GGA-PBEsol predicts that Bi substituting for Sn in Ba2Zn2GeSn (P-6m2) (1 in 4) has a mean density of states in a window of roughly ±0.4 eV centred on E_F of 0.423 states/eV per atom.
r2SCAN+SOC predicts that Mo substituting for Sb in ZrSbSe (C2/m) (1 in 10) has a mean density of states in a window of roughly ±0.4 eV centred on E_F of 0.295 states/eV per atom.
vdW-DF3-opt1 predicts that La_Ba in Ba2AuSb (barium gold antimonide) (P4/mmm) (on 1 of 16 sublattice sites) has a mean density of states in a window of roughly ±0.4 eV centred on E_F of 0.394 states/eV per atom.
vdW-DF-C09 predicts that v_Zr^× in HfZrVS6 (hafnium zirconium vanadium sulfide) (R3) (supercell size: 36 atoms) has a mean density of states in a window of roughly ±0.4 eV centred on E_F of 0.235 states/eV per atom, a net spin magnetization integrated over the cell of 0.000 μ_B and a maximum local spin moment of 0.000 μ_B.
r2SCAN+D3(BJ) gives C_B in La2Pd6B (lanthanum palladium boride) (R-3m) (on 1 of 4 sublattice sites) a mean density of states in a window of roughly ±0.4 eV centred on E_F of 0.307 states/eV per atom.
TM gives Nb_Ta (site 3 of 3) in VTaC2 (vanadium tantalum carbide) (P3) (on 1 of 9 sublattice sites) a mean density of states in a window of roughly ±0.4 eV centred on E_F of 0.477 states/eV per atom.
rVV10 gives InNiSb (indium nickel antimonide) (F-43m) (remark: doubtful) a mean density of states in a window of roughly ±0.4 eV centred on E_F of 0.361 states/eV per atom.
HSE06+D3(BJ) gives S_Se^× in TiMo3S6Se2 (Pmm2) (supercell size: 24 atoms) a mean density of states in a window of roughly ±0.4 eV centred on E_F of 0.206 states/eV per atom.
GGA-PBEsol predicts that Ni_Mg^× in Mg-Rh-Ni-In compound MgRh4NiIn2 (P4/mmm) (supercell size: 32 atoms) has a mean density of states in a window of roughly ±0.4 eV centred on E_F of 0.828 states/eV per atom, an electron spin polarization in an energy window around E_F of -38.20 %, a net spin magnetization integrated over the cell of 8.984 μ_B and a maximum local spin moment of 0.889 μ_B.
GGA-PBEsol predicts that the Mn-Fe compound Mn2Fe3 (P4/mmm) (remark: doubtful: the cells may be in different spin or electronic states, so their differences needn't come from the stated change) has a mean density of states in a window of roughly ±0.4 eV centred on E_F of 1.223 states/eV per atom, an electron spin polarization in an energy window around E_F of 19.10 % and a maximum local spin moment of 1.457 μ_B.
HSE12s gives Ca2PtPdSn4 (Amm2) a mean density of states in a window of roughly ±0.4 eV centred on E_F of 0.283 states/eV per atom.
rMS-RPBEl predicts that a neutral Zn vacancy (next to 3 Si) in Ca2Zn2SiGe (P-6m2) (24-atom cell) has a mean density of states in a window of roughly ±0.4 eV centred on E_F of 0.242 states/eV per atom.
r²SCAN gives La2Ni4P3 (lanthanum nickel phosphide) (I-4m2) a mean density of states in a window of roughly ±0.4 eV centred on E_F of 0.359 states/eV per atom.
HSE gives Y4Rh3Au (P4/mmm) a mean density of states in a window of roughly ±0.4 eV centred on E_F of 0.438 states/eV per atom.
HSE predicts that InGa2NAs2 (Imm2) has a mean density of states in a window of roughly ±0.4 eV centred on E_F of 0.046 states/eV per atom.
GGA-PBEsol gives V_Zn^× (next to 4 Al and 8 Zn) in Zn-Al compound Zn3Al (P4/mmm) (supercell size: 32 atoms) (remark: doubtful) a mean density of states in a window of roughly ±0.4 eV centred on E_F of 0.285 states/eV per atom.
r²SCAN gives Cr_Ni in Ni-In compound Ni2In3 (P-3m1) (on 1 of 12 sublattice sites) a mean density of states in a window of roughly ±0.4 eV centred on E_F of 0.340 states/eV per atom, an electron spin polarization in an energy window around E_F of -1.33 %, a net spin magnetization integrated over the cell of 3.974 μ_B and a maximum local spin moment of 3.684 μ_B.
r²SCAN predicts that Ti_V in B2 VRu (on 1 of 16 sublattice sites) has a mean density of states in a window of roughly ±0.4 eV centred on E_F of 1.512 states/eV per atom.
GGA-PBEsol predicts that a neutral C vacancy in RbAmCO5 (P63/mmc) (48-atom cell) (remark: doubtful) has a mean density of states in a window of roughly ±0.4 eV centred on E_F of 0.342 states/eV per atom and an electron spin polarization in an energy window around E_F of 99.53 %.
r²SCAN predicts that MoSiC2 (R3m) (remark: doubtful: the average over energy may be far from the value at the Fermi level itself, and can even change the other way) has a mean density of states in a window of roughly ±0.4 eV centred on E_F of 0.451 states/eV per atom.
TPSS gives Hf3MoC3N (Amm2) a mean density of states in a window of roughly ±0.4 eV centred on E_F of 0.326 states/eV per atom.
r2SCAN+D3(BJ) predicts that Sb_Te (6-fold site) in Bi2Te3-type indium(III) telluride (on 1 of 21 sublattice sites) has a mean density of states in a window of roughly ±0.4 eV centred on E_F of 0.338 states/eV per atom.
r2SCAN+SOC predicts that Ba2AuCu3As4 (barium gold copper arsenide) (C222) has a mean density of states in a window of roughly ±0.4 eV centred on E_F of 0.360 states/eV per atom.
TPSS gives RuRh2Al3 (P4/mmm) a mean density of states in a window of roughly ±0.4 eV centred on E_F of 0.297 states/eV per atom.
vdW-DF-C09 predicts that IrPd3Ni4Si8 (Cm) has a mean density of states in a window of roughly ±0.4 eV centred on E_F of 0.299 states/eV per atom.
GGA-PBEsol gives H_i^× in La2PtSi2 (lanthanum platinum silicide) (C2/m) (supercell size: 30 atoms) (remark: doubtful: the average over energy may be far from the value at the Fermi level itself, and can even change the other way) a mean density of states in a window of roughly ±0.4 eV centred on E_F of 0.597 states/eV per atom.
GGA-PBEsol gives Pd3Bi3Sb (palladium bismuth antimonide) (R-3) a mean density of states in a window of roughly ±0.4 eV centred on E_F of 0.477 states/eV per atom.
r2SCAN+SOC gives Mg substituting for Al (site 2 of 5) in In3Al5N6P2 (P3m1) (1 in 15) a mean density of states in a window of roughly ±0.4 eV centred on E_F of 0.072 states/eV per atom.
HSE03 predicts that a neutral In vacancy (4-fold site) in ScIn2S4 (Imma) (28-atom cell) has a mean density of states in a window of roughly ±0.4 eV centred on E_F of 0.167 states/eV per atom.
DFT-LDA predicts that the Sr-Rh compound SrRh2 (P63/mmc) has a mean density of states in a window of roughly ±0.4 eV centred on E_F of 1.073 states/eV per atom.
MGGAC gives ZrTiSi (zirconium titanium silicide) (P4/nmm) a mean density of states in a window of roughly ±0.4 eV centred on E_F of 0.740 states/eV per atom.
GGA-PBEsol gives C54 TiSi2 (Fddd) a mean density of states in a window of roughly ±0.4 eV centred on E_F of 0.359 states/eV per atom.